Calculated properties

Task: estimate the r2SCAN result for AlCuNb2 (space group No. 47) (+2% biaxial strain in the (001) plane).
Answer: lowest zone-centre optic mode frequency (negative when imaginary) 102.2 cm^-1

Task: estimate the PBE+D3(BJ) result for Mo3ReS5Se3 (space group Pm) (-0.75% biaxial strain in the (001) plane).
Answer: calculated band-gap energy 0.00 eV

Task: estimate the HSE06@PBE result for CsInCl4 (space group P42/nmc) (-1.5% biaxial strain in the (001) plane).
Answer: calculated band-gap energy 5.17 eV

Q: What does PBEsol give for Hf3SnO8 (space group No. 71) (on the lattice of SnGe3O8)?
A: The effective mass of electrons is 0.61 m_0.